First-principles data

[HSE06] V2O (P-3m1): density of states within about 0.2 eV of the Fermi level = 0.384 states/eV per atom, mean Fermi velocity = 4.494 10⁵ m/s
[PET-OMat-S (machine-learned potential)] L12 Ni3Ge (Pm-3m), ε_[111] = +0.8%, uniaxial: lowest optical phonon at the zone centre (negative if imaginary) = 160.4 cm⁻¹
[PET-OMAD-S (machine-learned potential)] Be3HgS4 (P-43m): energy of formation = -0.79 eV/atom
[r²SCAN] NbP2 (C2/m), ε_[010] = +3.6%, uniaxial (remark: without LO-TO splitting): top optical phonon = 447 cm-1
[GW (G0W0@PBEsol)] YN (P63/mmc): theoretical band gap = 1.62 eV; vs observed: YN (Fm-3m): band gap 1.5 eV
[HSE06] LiIrS2 (P-3m1): theoretical smallest direct gap = 2.386 eV
[DD-RSH-CAM] zinc-blende SiGe (F-43m), +3.6% uniaxial strain along [001], other dimensions held: theoretical smallest direct gap = 1.879 eV
[SevenNet-0 (machine-learned potential)] LaNi4Cu (F-43m): energy of formation = -0.22 eV/atom; vs observed: LaNi4Cu (P6/mmm): formation enthalpy -143.1 kJ/mol (298 K)
[LDA] CrMn2Ni (Fm-3m), under biaxial strain of +3.6% in the (001) plane, other dimensions fixed (remark: doubtful): net moment = 0.99 μB/atom
[LDA] ZnNbF6 (P312), under 10 GPa: density of states within about 0.2 eV of the Fermi level = 1.188 states/eV per atom
[PBEsol] Ti4RuPd (P4/mmm), (001) biaxial strain, ε = -2% (remark: doubtful: the average over energy may be far from the value at the Fermi level itself, and can even change the other way): density of states within about 0.2 eV of the Fermi level = 0.702 states/eV per atom
[r²SCAN] W7Ru (C2/m): electron-phonon coupling constant λ = 0.646, electrons' mean free path at 300 K = 4.368 nm
[r2SCAN+rVV10] NiPdAg2O4 (P2/m) (remark: doubtful: the gap is so narrow that the bands may be crossed or inverted): theoretical smallest direct gap = 0.536 eV
[LDA] ordered Rb0.5Na0.5MgP (P4mm): hole mass (harmonic mean over directions) = 0.685 m_e
[optB88-vdW] AuPt (Pmmn): theoretical band gap = 0.00 eV; vs observed: Au0.5Pt0.5 (alloy): band gap 0 eV (metallic, no gap)
[r²SCAN] BaPd (R-3m): Drude plasma energy (in the basal plane) = 1.900 eV, resistivity times mean free path, ρλ (mean over directions) = 60.20 10⁻¹⁶ Ω m², resistivity times mean free path, ρλ (in the basal plane) = 60.44 10⁻¹⁶ Ω m², resistivity times mean free path, ρλ (along c) = 59.72 10⁻¹⁶ Ω m²
[SOGGA11] ordered SnS0.25Se0.5Te0.25 (R3m), lattice parameters set to Ge4SSe2Te values (remark: doubtful: it relaxed to a cell whose proportions differ from the given one's by over 8%): density of states within about 0.2 eV of the Fermi level = 0.159 states/eV per atom
[r²SCAN] In2HfO5 (Cmcm): energy of formation = -2.51 eV/atom
[SG4] ScZrRh2 (Fm-3m): density of states within about 0.2 eV of the Fermi level = 0.786 states/eV per atom, mean Fermi velocity = 4.239 10⁵ m/s, Drude plasma energy (mean over directions) = 5.503 eV, resistivity times mean free path, ρλ (mean over directions) = 8.385 10⁻¹⁶ Ω m²
[r²SCAN] InAlPSb (P2221), on the lattice of InAlAsSb: lowest optical phonon at the zone centre (negative if imaginary) = 56.96 cm⁻¹
[r²SCAN] Ti4Ta4CrMo (P-1): lowest optical phonon at the zone centre (negative if imaginary) = 89.22 cm⁻¹
[rVV10] HfW2O8 (P-3m1) (remark: doubtful: it relaxed to a cell whose proportions differ from the given one's by over 8%): volume = 16.1 Å³/atom
[r²SCAN] FeCu2Sn4 (I4/mmm): volume = 18.7 Å³/atom
[rVV10] ScIn2Al (P4/mmm): density of states within about 0.2 eV of the Fermi level = 0.499 states/eV per atom
[PBEsol] hcp Pd (P63/mmc): density of states within about 0.2 eV of the Fermi level = 2.361 states/eV per atom, mean Fermi velocity = 2.522 10⁵ m/s, shear modulus (Hill average) = 44.31 GPa, Young's modulus (Hill average) = 123.9 GPa, elastic constant C11 = 278.2 GPa, elastic constant C12 = 189.5 GPa; vs observed: Pd (Fm-3m): shear modulus 43 GPa (polycrystal, coarse-grained, fully dense), Young's modulus 117 GPa (cold worked)
[GW (G0W0@PBE)] Rb3PSe4 (I-43m), lattice parameters set to Rb3SbSe4 values: theoretical smallest direct gap = 3.827 eV
[PET-OMAD-S (machine-learned potential)] Ag2ZnPbS2Te2 (Fmm2): lowest optical phonon at the zone centre (negative if imaginary) = 36.78 cm⁻¹
[GFN1-xTB (tight binding)] ordered Ga0.4Al0.6P0.6As0.4 (Imm2), under 3 GPa: volume = 21.1 Å³/atom
[PBEsol] Ca2CdS3 (Immm): bulk modulus = 55 GPa
[r2SCAN+D3(BJ)] NaAg2ScCl6 (R-3), +2% uniaxial strain along [1-100], other dimensions held: theoretical band gap = 3.29 eV
[r²SCAN] HgZn5S3Te3 (P3m1): energy of formation = -0.58 eV/atom
[r²SCAN] VTaNb (P3m1), on the lattice of TiTaNb: density of states within about 0.2 eV of the Fermi level = 1.583 states/eV per atom, mean Fermi velocity = 2.970 10⁵ m/s, Drude plasma energy (mean over directions) = 5.593 eV, Drude plasma energy (in the basal plane) = 5.407 eV, Drude plasma energy (along c) = 5.948 eV, resistivity times mean free path, ρλ (mean over directions) = 6.420 10⁻¹⁶ Ω m²